Relaxed structures from a DFT study of one Re atom on free-standing monolayer 1H-WSe2 with two neighbouring Se vacancies in the upper face

They can include metastable forms and reference structures, such as a clean host or a free molecule. Learned potentials proposed many of the starting structures, and made any amorphous part.

A slab (ReSe52W27, net moment 1 μB), relaxed in r2SCAN+rVV10:
80
Lattice="14.8463 8.5715 0 -14.8463 8.5715 0 0 0 17" pbc="T T F"
Se 0.886 15.666 6.636
Se -0.819 1.416 6.784
Se 0.84 4.326 6.908
Se -10.701 7.151 6.93
Se -12.333 9.947 6.895
Se -0.796 12.844 6.92
Se 2.49 12.826 6.908
Se -2.486 15.697 6.865
Se 4.142 4.249 7.02
Se -5.756 4.279 7.002
Se -2.462 4.292 6.951
Se -7.409 7.147 7.013
Se -4.116 7.148 7.018
Se 2.498 7.137 7.004
Se 5.791 7.118 7.033
Se 9.083 7.127 7.012
Se -0.818 7.162 6.989
Se -9.068 10.004 7.027
Se -5.767 10.002 7.041
Se -2.467 10.006 7.01
Se 0.839 9.99 6.985
Se 4.148 9.98 7.001
Se 7.445 9.98 7.012
Se 10.731 9.993 6.96
Se -7.411 12.843 7.041
Se 5.81 12.837 6.976
Se -4.105 12.852 7.01
W -0.661 16.604 8.367
W 0.809 2.338 8.486
W -12.507 7.981 8.488
W 0.863 13.931 8.476
W -2.399 2.333 8.581
W -0.808 5.226 8.616
W 2.473 5.209 8.646
W 10.785 8.101 8.624
W -0.792 10.974 8.643
W 2.482 10.962 8.635
W 4.116 13.81 8.587
W -2.396 13.856 8.6
W -7.414 5.231 8.663
W -4.098 5.221 8.657
W 5.778 5.213 8.701
W -9.09 8.089 8.661
W -5.766 8.088 8.694
W -2.456 8.101 8.675
W 0.84 8.093 8.659
W 4.136 8.087 8.682
W 7.449 8.085 8.687
W -10.77 10.896 8.664
W -7.423 10.943 8.707
W 5.79 10.948 8.664
W 9.108 10.942 8.66
W -4.097 10.962 8.689
W -5.742 13.808 8.687
Re -0.687 1.135 10.223
Se 0.797 4.178 10.248
Se -10.858 7.133 10.236
Se -0.712 12.982 10.234
Se 2.426 12.956 10.23
Se -2.239 15.836 10.229
Se -2.41 4.215 10.281
Se 4.088 4.232 10.334
Se -5.751 4.276 10.325
Se -7.445 7.131 10.338
Se -4.097 7.122 10.34
Se -0.803 7.116 10.314
Se 2.474 7.113 10.327
Se 9.147 7.155 10.328
Se -12.608 9.806 10.252
Se -9.119 9.972 10.346
Se -2.428 10.024 10.336
Se 0.845 10.017 10.315
Se 4.122 10.019 10.325
Se 7.453 10.004 10.335
Se 10.828 9.987 10.296
Se -4.029 12.906 10.317
Se 5.746 12.873 10.301
Se 5.787 7.134 10.354
Se -5.752 9.999 10.36
Se -7.4 12.854 10.364

A slab (ReSe52W27, net moment 1 μB), relaxed in r2SCAN+rVV10:
80
Lattice="14.8463 8.5715 0 -14.8463 8.5715 0 0 0 17" pbc="T T F"
Se 0.966 15.568 6.579
Se -2.504 4.392 6.875
Se -10.69 7.131 6.934
Se -0.812 12.796 6.914
Se 2.509 12.754 6.901
Se -0.9 1.307 7.004
Se 0.795 4.234 7.002
Se -5.797 4.269 7.017
Se -7.433 7.145 7.017
Se -0.828 7.149 7.009
Se -4.157 7.187 7.004
Se 12.405 7.162 7.006
Se -12.411 9.936 6.974
Se 4.14 9.929 7.036
Se -9.1 10.003 7.048
Se -5.8 10.021 7.048
Se -2.491 10 7.012
Se 0.832 9.95 7.002
Se 10.653 9.959 6.996
Se 5.792 12.803 6.992
Se -4.12 12.867 7.036
Se 4.099 4.236 7.081
Se 7.418 4.287 7.092
Se 2.479 7.084 7.054
Se 5.784 7.101 7.094
Se 9.101 7.141 7.089
Se 7.427 9.964 7.07
Re -0.455 16.348 8.448
W -12.497 7.924 8.492
W 0.873 13.846 8.46
W 0.714 2.28 8.636
W -2.596 2.518 8.551
W -0.866 5.218 8.639
W -4.145 5.272 8.645
W -2.381 13.82 8.617
W 4.101 13.783 8.591
W -7.446 5.231 8.673
W 2.419 5.171 8.712
W -9.102 8.079 8.673
W -5.796 8.105 8.695
W -2.487 8.1 8.675
W 0.822 8.07 8.688
W 4.114 8.054 8.733
W -10.792 10.87 8.706
W -7.448 10.939 8.731
W -0.806 10.944 8.65
W 2.473 10.921 8.656
W 5.762 10.928 8.702
W -4.118 10.958 8.699
W 9.086 10.952 8.71
W -5.744 13.814 8.742
W 5.75 5.2 8.756
W 7.441 8.072 8.755
W 10.751 8.124 8.753
W -1.269 0.928 9.918
Se -10.863 7.102 10.245
Se -0.702 12.932 10.243
Se 2.422 12.92 10.241
Se 0.712 4.155 10.329
Se -5.782 4.315 10.337
Se -2.501 4.309 10.31
Se -7.463 7.13 10.348
Se -0.843 7.114 10.328
Se -4.137 7.151 10.343
Se -12.577 9.77 10.276
Se -2.45 10.011 10.342
Se 0.824 9.992 10.336
Se -4.024 12.883 10.342
Se 5.723 12.867 10.32
Se -2.257 15.739 10.33
Se 4.053 4.2 10.385
Se 2.437 7.087 10.376
Se 5.763 7.116 10.412
Se 9.118 7.137 10.42
Se -9.132 9.953 10.374
Se -5.772 10 10.374
Se 4.099 9.994 10.365
Se 7.426 10.009 10.385
Se 10.796 10.032 10.421
Se -7.415 12.838 10.403

A slab (ReSe52W27, net moment 1 μB), relaxed in r2SCAN+rVV10:
80
Lattice="14.8463 8.5715 0 -14.8463 8.5715 0 0 0 17" pbc="T T F"
Se -0.875 1.631 6.579
Se 0.836 4.327 6.934
Se -2.54 4.375 6.901
Se 10.682 10.049 6.914
Se 2.558 12.785 6.875
Se 2.405 1.434 6.974
Se -5.807 4.324 7.002
Se 4.119 4.267 7.048
Se -10.776 7.149 7.002
Se 2.477 7.14 7.017
Se 5.785 7.117 7.048
Se 9.089 7.148 7.036
Se -4.171 7.199 7.036
Se -0.856 7.193 6.992
Se 12.411 7.169 7.006
Se 0.804 9.995 7.017
Se 4.151 9.956 7.004
Se 7.421 9.992 7.012
Se -0.889 12.825 6.996
Se 5.783 12.859 7.009
Se 0.688 15.717 7.004
Se 7.428 4.288 7.092
Se -7.466 7.183 7.054
Se -9.122 10.01 7.081
Se -5.798 10.037 7.093
Se -2.498 10.028 7.07
Se -4.105 12.89 7.089
Re 13.936 8.582 8.448
W -2.413 2.411 8.46
W 0.62 2.365 8.491
W -0.854 5.238 8.591
W -12.509 8.057 8.637
W 10.784 8.178 8.617
W 2.499 10.924 8.645
W 0.889 13.643 8.551
W 4.092 13.791 8.64
W 4.023 2.369 8.705
W 2.452 5.227 8.673
W 5.755 5.231 8.731
W -7.441 5.255 8.688
W -4.146 5.26 8.656
W 9.098 5.268 8.742
W -9.152 8.088 8.712
W -5.808 8.114 8.733
W -2.495 8.105 8.702
W 0.813 8.086 8.673
W 4.127 8.078 8.695
W 7.437 8.105 8.698
W 5.778 10.946 8.675
W -0.813 10.971 8.71
W 9.081 10.98 8.65
W -7.462 10.958 8.756
W -4.129 10.986 8.755
W -2.429 13.826 8.753
W 0.175 15.587 9.918
Se -2.44 4.216 10.241
Se 0.725 4.191 10.244
Se 10.855 10.077 10.243
Se 2.178 1.373 10.276
Se -5.775 4.296 10.336
Se -10.886 7.117 10.329
Se -0.835 7.101 10.32
Se 2.45 7.122 10.348
Se 9.151 7.223 10.342
Se 12.508 7.326 10.33
Se 0.852 9.985 10.337
Se 4.13 9.992 10.343
Se 7.451 10.023 10.342
Se 2.487 12.829 10.311
Se 5.746 12.863 10.328
Se 4.059 4.265 10.374
Se 7.417 4.309 10.403
Se -7.485 7.145 10.376
Se -4.136 7.131 10.365
Se 5.78 7.151 10.373
Se -9.177 9.988 10.384
Se -5.796 10.012 10.412
Se -2.459 10.005 10.385
Se -4.1 12.906 10.42
Se -0.754 12.911 10.421

A slab (ReSe52W27, net moment 5 μB), relaxed in r2SCAN+rVV10:
80
Lattice="14.8463 8.5715 0 -14.8463 8.5715 0 0 0 17" pbc="T T F"
Re 0.909 0.528 5.737
Se -0.921 1.454 7.53
Se 0.797 15.623 7.53
Se 2.452 1.418 7.798
Se -2.524 4.327 7.796
Se 0.825 4.288 7.797
Se -10.721 7.145 7.796
Se 12.402 7.163 7.758
Se 10.698 10.028 7.821
Se -0.813 12.826 7.822
Se 2.483 12.797 7.797
Se -5.793 4.296 7.883
Se 4.129 4.264 7.924
Se 7.427 4.29 7.95
Se 2.483 7.124 7.906
Se 5.785 7.122 7.94
Se 9.094 7.149 7.906
Se -7.437 7.163 7.905
Se -4.15 7.173 7.902
Se -0.838 7.171 7.868
Se -9.091 10.018 7.924
Se -5.787 10.024 7.94
Se -2.489 10.013 7.904
Se 0.822 9.981 7.883
Se 4.135 9.966 7.903
Se 7.425 9.984 7.904
Se 5.79 12.835 7.868
Se -4.11 12.875 7.906
W 14.193 8.196 9.213
W 0.609 2.299 9.343
W -12.551 7.952 9.343
W -2.383 2.389 9.378
W 0.876 13.889 9.378
W -4.131 5.239 9.534
W -0.842 5.213 9.47
W 2.444 5.191 9.544
W -9.131 8.096 9.544
W 10.82 8.145 9.488
W 2.47 10.949 9.534
W -0.81 10.964 9.541
W 9.089 10.963 9.54
W 4.092 13.81 9.47
W -2.384 13.873 9.488
W 4.053 2.342 9.562
W -7.44 5.243 9.552
W 5.761 5.221 9.607
W 9.107 5.26 9.587
W -5.791 8.105 9.586
W -2.48 8.103 9.561
W 0.819 8.082 9.552
W 4.122 8.078 9.586
W 7.452 8.096 9.585
W 5.775 10.947 9.561
W -7.446 10.954 9.607
W -4.111 10.98 9.585
Se 12.704 7.337 11.041
Se 2.129 1.231 11.055
Se 0.726 4.122 11.111
Se -2.428 4.204 11.135
Se -10.914 7.142 11.111
Se 10.878 10.035 11.132
Se 2.425 12.942 11.136
Se -0.719 12.978 11.132
Se 4.058 4.228 11.24
Se -5.772 4.289 11.211
Se -7.479 7.145 11.224
Se -4.122 7.128 11.227
Se -0.83 7.091 11.19
Se 2.446 7.096 11.224
Se 9.187 7.195 11.21
Se -9.157 9.974 11.24
Se -2.449 10.022 11.231
Se 0.826 10.003 11.212
Se 4.111 10.012 11.227
Se 7.452 10.014 11.23
Se -4.024 12.934 11.211
Se 5.724 12.882 11.19
Se 7.441 4.298 11.263
Se 5.785 7.142 11.256
Se -5.771 10.014 11.256

A slab (ReSe52W27, net moment 1 μB), relaxed in r2SCAN+rVV10:
80
Lattice="14.8463 8.5715 0 -14.8463 8.5715 0 0 0 17" pbc="T T F"
Se -0.838 1.491 6.633
Se 0.815 15.708 6.788
Se 2.447 1.469 6.899
Se -2.495 4.298 6.91
Se 0.841 4.282 6.932
Se -10.682 7.119 6.911
Se 10.722 10.014 6.92
Se -2.499 15.693 6.864
Se -5.778 4.285 6.987
Se 4.128 4.27 7.03
Se 7.415 4.286 7.044
Se -7.418 7.149 7.007
Se 2.483 7.133 7.017
Se 5.777 7.13 7.044
Se 9.075 7.143 7.012
Se -4.132 7.156 7.003
Se -0.826 7.167 6.979
Se -9.097 10.016 7.022
Se -5.788 10.009 7.036
Se -2.483 10.011 7.015
Se 0.826 10.001 7.005
Se 4.13 9.985 7.021
Se 7.429 9.985 7.012
Se -0.83 12.849 6.962
Se 2.485 12.847 6.952
Se 5.792 12.835 6.991
Se -4.134 12.856 7.015
W 14.043 8.253 8.365
W -2.352 2.334 8.476
W 0.657 2.303 8.49
W -12.419 8.084 8.491
W -4.115 5.221 8.637
W -0.829 5.213 8.589
W -9.101 8.091 8.649
W 10.8 8.123 8.6
W 9.106 10.952 8.645
W -2.44 13.843 8.627
W 4.121 13.813 8.617
W 0.818 13.88 8.582
W 4.051 2.351 8.666
W -7.42 5.234 8.661
W 2.458 5.206 8.664
W 5.763 5.225 8.711
W 9.085 5.249 8.69
W -5.776 8.092 8.685
W -2.472 8.093 8.667
W 0.821 8.088 8.666
W 4.12 8.087 8.697
W 7.443 8.095 8.692
W 5.785 10.947 8.677
W -7.444 10.95 8.704
W -4.122 10.962 8.691
W -0.819 10.97 8.664
W 2.471 10.966 8.659
Se -2.414 4.175 10.23
Se 0.745 4.153 10.239
Se 12.594 7.27 10.232
Se 10.885 10.017 10.235
Re 0.628 15.962 10.221
Se 2.189 1.304 10.255
Se 4.075 4.241 10.349
Se -5.751 4.276 10.317
Se -7.452 7.139 10.329
Se -4.11 7.113 10.328
Se -0.827 7.092 10.304
Se 2.45 7.111 10.34
Se -10.83 7.154 10.251
Se 9.162 7.183 10.318
Se -9.139 9.977 10.336
Se -2.459 10.005 10.339
Se 0.826 10.006 10.328
Se 4.117 10.016 10.342
Se 7.465 10.011 10.338
Se -4.077 12.898 10.331
Se -0.785 12.938 10.299
Se 2.443 12.932 10.282
Se 5.759 12.871 10.316
Se 7.43 4.289 10.367
Se 5.782 7.145 10.363
Se -5.777 9.998 10.357

A slab (ReSe52W27, net moment 3 μB), relaxed in r2SCAN+rVV10:
80
Lattice="14.8463 8.5715 0 -14.8463 8.5715 0 0 0 17" pbc="T T F"
Se 0.897 15.663 6.647
Se -2.601 15.605 6.739
Se 0.831 4.419 6.788
Se -12.305 9.988 6.806
Se -2.456 4.245 6.94
Se -10.752 7.152 6.926
Se -0.843 7.161 6.948
Se 2.504 7.179 6.944
Se 0.83 9.985 6.933
Se -4.194 12.777 6.938
Se -0.847 12.784 6.855
Se 2.454 12.824 6.892
Se -0.752 1.29 6.963
Se -5.766 4.247 7.008
Se 4.145 4.268 6.967
Se -7.451 7.117 6.998
Se -4.149 7.103 6.993
Se 5.79 7.129 6.997
Se 9.058 7.116 6.993
Se -5.813 9.95 7
Se -9.097 9.996 6.999
Se -2.505 9.966 6.956
Se 4.151 9.995 6.969
Se 7.449 9.983 7.004
Se 10.771 9.966 6.973
Se -7.442 12.821 6.993
Se 5.774 12.842 6.975
Re -0.827 16.217 8.31
W 0.988 2.519 8.422
W 0.741 13.885 8.443
W -12.537 8.134 8.466
W -2.505 13.773 8.53
W -2.384 2.317 8.608
W 4.041 2.351 8.621
W -4.094 5.19 8.644
W -0.803 5.226 8.57
W 2.474 5.259 8.58
W 10.805 8.024 8.598
W -9.133 8.081 8.638
W -2.489 8.08 8.633
W 0.829 8.096 8.607
W 4.133 8.102 8.644
W -4.144 10.912 8.639
W -0.827 10.936 8.589
W 2.464 10.947 8.6
W -5.78 13.768 8.642
W 4.061 13.812 8.581
W -7.439 5.215 8.659
W 5.77 5.217 8.658
W -5.801 8.054 8.669
W 7.435 8.081 8.667
W -7.447 10.927 8.671
W 5.779 10.947 8.653
W 9.12 10.904 8.661
W -0.327 0.937 9.803
Se 0.834 4.271 10.224
Se -10.928 7.161 10.198
Se -0.813 12.916 10.198
Se 2.347 12.94 10.19
Se -2.313 15.656 10.227
Se -2.385 4.206 10.277
Se -5.754 4.25 10.313
Se 4.073 4.265 10.283
Se -7.486 7.12 10.323
Se -4.117 7.099 10.313
Se -0.816 7.118 10.262
Se 2.468 7.138 10.281
Se 5.772 7.131 10.322
Se 9.134 7.118 10.291
Se 10.864 9.924 10.291
Se -9.154 9.977 10.308
Se -5.787 9.966 10.326
Se -2.461 9.995 10.289
Se 0.819 10.004 10.27
Se 4.105 10.019 10.303
Se 7.448 9.99 10.327
Se -7.429 12.837 10.329
Se -4.097 12.837 10.276
Se 5.708 12.872 10.292
Se -12.618 9.853 10.353

A slab (ReSe52W27, net moment 3 μB), relaxed in r2SCAN+rVV10:
80
Lattice="14.8463 8.5715 0 -14.8463 8.5715 0 0 0 17" pbc="T T F"
Se -0.846 1.482 6.64
Se 0.842 15.68 6.666
Se -2.546 15.666 6.813
Se -2.481 4.285 6.944
Se 0.818 4.372 6.855
Se -10.7 7.124 6.916
Se -12.348 9.889 6.898
Se 10.727 9.999 6.924
Se 2.496 12.806 6.888
Se -0.801 12.857 6.928
Se 4.122 4.237 6.997
Se -5.766 4.283 6.98
Se -7.427 7.148 7.014
Se -4.132 7.149 7.012
Se 2.482 7.139 6.992
Se 5.773 7.106 7.019
Se 9.059 7.112 6.985
Se -0.842 7.18 6.969
Se -9.098 9.996 7.032
Se -5.786 9.998 7.042
Se -2.486 10.014 7.005
Se 0.82 9.994 6.976
Se 4.137 9.97 6.986
Se 7.44 9.967 6.989
Se -7.431 12.829 7.035
Se -4.121 12.845 7.002
Se 5.815 12.82 6.957
Re 14.1 8.187 8.247
W 0.751 2.343 8.387
W -2.349 2.293 8.549
W -12.487 7.856 8.508
W 0.934 13.931 8.472
W 4.034 2.331 8.646
W -4.115 5.214 8.644
W -0.825 5.239 8.586
W 2.456 5.197 8.621
W 0.819 8.093 8.645
W 10.764 8.111 8.576
W 5.788 10.932 8.645
W 9.105 10.943 8.632
W -0.807 10.975 8.635
W 2.474 10.956 8.624
W 4.127 13.781 8.575
W -2.413 13.863 8.584
W -7.419 5.22 8.652
W 5.753 5.202 8.69
W -9.122 8.073 8.66
W -5.78 8.085 8.692
W -2.473 8.105 8.668
W 4.124 8.08 8.668
W 7.439 8.074 8.667
W -7.445 10.934 8.707
W -4.115 10.963 8.688
W -5.759 13.804 8.673
Se 12.624 7.323 10.133
W -0.444 1.004 10.158
Se -2.411 4.184 10.245
Se 0.76 4.157 10.195
Se -12.666 9.728 10.245
Se 2.447 12.94 10.242
Se -0.698 13.003 10.208
Se 4.056 4.228 10.324
Se -5.756 4.263 10.313
Se -10.849 7.071 10.266
Se -7.462 7.121 10.33
Se -4.108 7.113 10.332
Se -0.82 7.113 10.301
Se 2.454 7.102 10.306
Se 5.775 7.127 10.338
Se 9.146 7.161 10.3
Se -9.161 9.969 10.334
Se -2.441 10.028 10.334
Se 0.832 10.016 10.304
Se 4.117 10.01 10.311
Se 7.457 9.993 10.312
Se 10.84 9.991 10.251
Se 5.754 12.847 10.289
Se -4.042 12.916 10.306
Se -5.771 9.995 10.36
Se -7.42 12.852 10.355

A slab (ReSe52W27, net moment 3 μB), relaxed in r2SCAN+rVV10:
80
Lattice="14.8463 8.5715 0 -14.8463 8.5715 0 0 0 17" pbc="T T F"
Se -10.438 7.004 6.647
Se 1.009 15.628 6.603
Se -0.793 1.522 6.658
Se -2.466 4.453 6.721
Se 0.858 4.479 6.714
Se -12.359 9.985 6.814
Se 2.569 12.792 6.806
Se -5.699 4.22 6.915
Se 4.107 4.238 6.94
Se 8.897 7.033 6.898
Se -7.313 7.105 6.9
Se 12.188 7.067 6.902
Se -4.1 7.198 6.909
Se 2.497 7.192 6.922
Se -0.809 7.285 6.868
Se -9.082 9.983 6.917
Se -5.789 10.006 6.947
Se 4.175 9.979 6.936
Se -2.468 10.079 6.929
Se 0.846 10.063 6.909
Se 5.91 12.753 6.888
Se -0.815 12.935 6.898
Se 5.728 7.099 6.981
Se 7.489 9.934 6.964
Se 10.791 9.91 6.989
Se -7.493 12.804 6.98
Se -4.203 12.841 6.958
W -12.061 7.814 8.283
W -2.287 2.666 8.408
W 0.69 2.676 8.368
Re -14.39 8.683 8.35
W 1.01 13.891 8.394
W -4.062 5.259 8.542
W -0.807 5.335 8.471
W -9.022 8.03 8.522
W 4.229 13.771 8.469
W -7.337 5.199 8.568
W 2.437 5.249 8.554
W 5.705 5.185 8.644
W 8.977 5.202 8.65
W 10.458 7.858 8.628
W 7.382 8.035 8.65
W -5.74 8.096 8.595
W 4.11 8.103 8.624
W -2.454 8.162 8.571
W 0.841 8.159 8.569
W 12.968 8.659 8.621
W -10.795 10.865 8.552
W -7.466 10.897 8.625
W 5.839 10.903 8.604
W 9.152 10.909 8.603
W -4.143 10.955 8.615
W -0.787 11.034 8.574
W 2.518 10.983 8.568
W -2.526 13.78 8.601
Se -12.773 9.726 10.028
Se 11.022 9.954 10.139
Se -0.675 13.047 10.149
Se 4.008 4.181 10.248
Se -5.677 4.261 10.239
Se -2.371 4.349 10.211
Se 0.746 4.318 10.205
Se -10.684 7.058 10.178
Se -7.389 7.107 10.232
Se -4.075 7.151 10.236
Se -0.807 7.194 10.208
Se -9.164 9.907 10.236
Se 0.852 10.069 10.239
Se 5.831 12.839 10.212
Se 2.533 12.967 10.168
Se 2.441 7.144 10.251
Se 5.701 7.105 10.308
Se -5.784 9.974 10.284
Se 4.14 10.029 10.269
Se 7.496 9.977 10.289
Se -2.431 10.062 10.252
Se -7.505 12.779 10.311
Se -4.158 12.827 10.287
Se 8.922 7.05 10.397
Se -2.605 15.615 10.356

A slab (ReSe52W27, net moment 5 μB), relaxed in r2SCAN+rVV10:
80
Lattice="14.8463 8.5715 0 -14.8463 8.5715 0 0 0 17" pbc="T T F"
Se 0.908 15.673 6.648
Se -2.59 15.616 6.74
Se 0.842 4.429 6.788
Se -12.294 9.998 6.806
Se -2.445 4.255 6.94
Se -10.741 7.162 6.927
Se -0.832 7.171 6.948
Se 2.515 7.189 6.944
Se 0.841 9.995 6.934
Se -4.183 12.787 6.938
Se -0.836 12.794 6.855
Se 2.465 12.834 6.892
Se -0.742 1.3 6.963
Se -5.755 4.257 7.008
Se 4.156 4.278 6.967
Se -7.44 7.127 6.998
Se -4.138 7.114 6.993
Se 5.801 7.14 6.997
Se 9.069 7.126 6.993
Se -9.086 10.006 6.999
Se -5.802 9.96 7
Se -2.494 9.976 6.957
Se 4.162 10.006 6.97
Se 7.46 9.993 7.004
Se 10.782 9.976 6.973
Se -7.431 12.831 6.994
Se 5.785 12.852 6.976
Re -0.816 16.227 8.31
W 0.999 2.529 8.422
W 0.752 13.895 8.443
W -12.526 8.144 8.467
W -2.494 13.783 8.53
W -2.373 2.328 8.607
W 4.051 2.362 8.621
W -4.083 5.2 8.644
W -0.792 5.236 8.57
W 2.486 5.269 8.58
W 10.816 8.034 8.598
W -9.122 8.091 8.638
W -2.478 8.09 8.633
W 0.84 8.106 8.607
W 4.144 8.112 8.644
W -4.133 10.923 8.639
W -0.817 10.945 8.59
W 2.475 10.958 8.601
W -5.769 13.778 8.642
W 4.072 13.822 8.582
W -7.428 5.225 8.66
W 5.781 5.227 8.658
W -5.79 8.064 8.669
W 7.446 8.091 8.668
W -7.436 10.938 8.671
W 9.131 10.915 8.661
W 5.79 10.957 8.653
W -0.317 0.948 9.803
Se 0.845 4.281 10.224
Se -10.917 7.171 10.199
Se -0.802 12.926 10.199
Se 2.358 12.95 10.19
Se -2.302 15.666 10.228
Se -2.374 4.216 10.277
Se -5.743 4.261 10.313
Se 4.084 4.275 10.284
Se -7.475 7.13 10.323
Se -4.106 7.109 10.313
Se -0.806 7.128 10.262
Se 2.479 7.148 10.281
Se 5.783 7.141 10.322
Se 9.145 7.128 10.292
Se 10.875 9.935 10.291
Se -9.144 9.987 10.308
Se -5.776 9.976 10.326
Se -2.45 10.005 10.289
Se 0.83 10.014 10.27
Se 4.116 10.03 10.303
Se 7.459 10 10.328
Se -7.418 12.848 10.329
Se -4.085 12.847 10.276
Se 5.718 12.883 10.292
Se 2.239 1.292 10.352

A slab (ReSe52W27, net moment 5 μB), relaxed in r2SCAN+rVV10:
80
Lattice="14.8463 8.5715 0 -14.8463 8.5715 0 0 0 17" pbc="T T F"
Re 13.971 8.065 5.774
Se -0.875 1.522 7.497
Se 0.881 15.623 7.496
Se 2.468 1.425 7.748
Se 12.382 7.148 7.724
Se -5.783 4.305 7.847
Se -2.507 4.336 7.758
Se 0.852 4.29 7.777
Se -10.705 7.164 7.777
Se -0.821 7.168 7.836
Se 0.837 9.982 7.846
Se 10.701 10.039 7.767
Se -0.803 12.818 7.766
Se 2.502 12.803 7.757
Se 5.798 12.847 7.836
Se 4.137 4.263 7.892
Se 7.434 4.292 7.913
Se 2.496 7.13 7.872
Se 5.79 7.125 7.905
Se -7.423 7.167 7.872
Se -4.136 7.175 7.868
Se 9.089 7.153 7.864
Se -9.086 10.022 7.892
Se -5.781 10.022 7.905
Se -2.479 10.009 7.866
Se 4.146 9.973 7.868
Se 7.43 9.992 7.866
Se -4.107 12.866 7.864
W 14.231 8.215 9.157
W 0.666 2.283 9.32
W -2.384 2.383 9.325
W -12.537 8.008 9.319
W 0.871 13.884 9.324
W -0.826 5.212 9.44
W 10.814 8.161 9.443
W 4.1 13.822 9.44
W -2.372 13.855 9.443
W 4.048 2.337 9.523
W -7.427 5.249 9.519
W -4.117 5.24 9.498
W 2.462 5.205 9.516
W 9.119 5.264 9.546
W -9.108 8.101 9.516
W -2.466 8.102 9.526
W 0.833 8.085 9.519
W 7.458 8.101 9.547
W -4.101 10.979 9.547
W -0.799 10.968 9.498
W 2.48 10.957 9.498
W 5.784 10.956 9.526
W 9.1 10.967 9.498
W 5.773 5.224 9.573
W -5.779 8.106 9.553
W 4.131 8.085 9.553
W -7.436 10.959 9.573
Se 12.72 7.343 10.971
Se 2.157 1.246 11.057
Se 0.749 4.127 11.079
Se -2.414 4.195 11.094
Se -10.898 7.156 11.079
Se 10.887 10.036 11.091
Se -0.711 12.98 11.091
Se 2.425 12.954 11.093
Se 4.072 4.232 11.205
Se -5.758 4.289 11.174
Se 7.456 4.304 11.226
Se -7.461 7.147 11.197
Se -4.107 7.128 11.192
Se -0.817 7.092 11.157
Se 2.459 7.107 11.197
Se 5.796 7.147 11.221
Se 9.197 7.2 11.17
Se -9.145 9.982 11.205
Se -5.759 10.017 11.221
Se -2.436 10.024 11.191
Se 0.836 10.011 11.174
Se 4.12 10.022 11.192
Se 7.464 10.021 11.191
Se -4.012 12.935 11.17
Se 5.733 12.89 11.157

A slab (ReSe52W27, net moment 3 μB), relaxed in r2SCAN+rVV10:
80
Lattice="14.8463 8.5715 0 -14.8463 8.5715 0 0 0 17" pbc="T T F"
Se 2.717 12.657 6.625
Se 0.909 15.553 6.593
Se 0.822 4.455 6.798
Se -10.687 7.147 6.83
Se -12.377 9.941 6.827
Se -2.504 4.366 6.907
Se 2.502 7.169 6.94
Se 4.219 9.907 6.912
Se 0.81 9.989 6.901
Se -0.89 12.833 6.876
Se 5.895 12.815 6.889
Se -0.853 1.476 6.958
Se 4.116 4.239 7
Se -5.733 4.304 6.973
Se 5.813 7.084 7.004
Se 9.109 7.124 7.036
Se -7.428 7.171 6.979
Se -4.149 7.196 7
Se -0.858 7.209 6.961
Se -9.131 10.027 7.02
Se -5.821 10.009 7.046
Se -2.504 10.032 6.992
Se 7.483 9.96 6.974
Se 10.731 10.008 6.957
Se -7.45 12.832 7.049
Se -4.228 12.811 6.961
Se -2.466 15.675 7.004
W 1.177 13.648 8.248
W 0.874 2.524 8.385
W -12.503 7.923 8.401
W 2.539 10.911 8.508
W 4.161 13.763 8.456
W 3.966 2.311 8.632
W -2.487 2.48 8.572
W -7.404 5.244 8.614
W -4.113 5.282 8.644
W -0.827 5.263 8.571
W 2.458 5.264 8.591
W -9.143 8.081 8.613
W 0.841 8.125 8.599
W 4.152 8.067 8.63
W 5.813 10.931 8.591
W -0.793 11.004 8.571
W 9.103 10.969 8.642
W -2.667 13.779 8.631
Re -0.55 15.398 8.589
W 5.743 5.2 8.693
W -5.806 8.098 8.683
W -2.49 8.143 8.659
W 7.445 8.077 8.671
W 10.76 8.149 8.675
W -7.482 10.939 8.714
W -4.146 10.973 8.692
W -5.784 13.782 8.709
W -0.583 0.559 9.228
Se 2.549 12.841 10.142
Se -0.64 13.16 10.088
Se 0.798 4.247 10.203
Se -10.905 7.072 10.152
Se -12.917 9.657 10.242
Se 4.142 9.999 10.246
Se 0.866 10.063 10.229
Se 5.757 12.863 10.219
Se 4.017 4.226 10.302
Se -5.765 4.312 10.3
Se -2.42 4.301 10.285
Se -7.501 7.132 10.304
Se 2.466 7.15 10.28
Se 5.771 7.129 10.333
Se -4.123 7.169 10.335
Se -0.805 7.159 10.266
Se 9.108 7.164 10.341
Se -9.223 9.954 10.315
Se 7.44 10.015 10.3
Se -2.41 10.076 10.307
Se 10.79 10.065 10.306
Se 7.379 4.27 10.377
Se 12.453 7.271 10.384
Se -5.805 9.988 10.359
Se -4.155 12.841 10.407
